Formula; Symmetry; Method; Result
Ti3MoIr; Cmcm; r²SCAN; "elastic constant C11 299 GPa; elastic constant C12 112 GPa; elastic constant C13 156 GPa; elastic constant C22 269 GPa; elastic constant C23 111 GPa; elastic constant C33 299 GPa"
triclinic C₁₄H₁₁ErN₂O₁₁; P1̄; r2SCAN+rVV10; "elastic constant C45 0.9 GPa; elastic constant C46 0.7 GPa; elastic constant C56 -6.5 GPa"
tetragonal Zr₂TiSi₂; P4/mbm; r²SCAN; "elastic constant C11 260 GPa; elastic constant C12 80.5 GPa; elastic constant C13 89.2 GPa; elastic constant C33 224 GPa; elastic constant C44 127 GPa; elastic constant C66 91.4 GPa"
M-europium tantalate; -; r²SCAN; "elastic constant C44 64.6 GPa; elastic constant C55 83.1 GPa; elastic constant C66 64.6 GPa; elastic constant C15 13.7 GPa; elastic constant C25 -2.5 GPa; elastic constant C35 -23.1 GPa"
monoclinic Ta₈NbW₂; C2/m; r²SCAN; "elastic constant C11 311 GPa; elastic constant C12 172 GPa; elastic constant C13 166 GPa; elastic constant C22 306 GPa; elastic constant C23 165 GPa; elastic constant C33 319 GPa"
Y3In3ZrTe8; R-3m; r2SCAN+rVV10; "elastic constant C11 61.0 GPa; elastic constant C12 13.2 GPa; elastic constant C13 15.7 GPa; elastic constant C33 47.1 GPa; elastic constant C44 27.3 GPa; elastic constant C14 -10.5 GPa"
cubic Pd₆In₂B; Fm3̄m; r²SCAN; "elastic constant C11 206 GPa; elastic constant C12 140 GPa; elastic constant C44 39.1 GPa"
triclinic Co₂P₃O₁₀; P1̄; r2SCAN+U; "elastic constant C45 1.0 GPa; elastic constant C46 10.7 GPa; elastic constant C56 -3.2 GPa"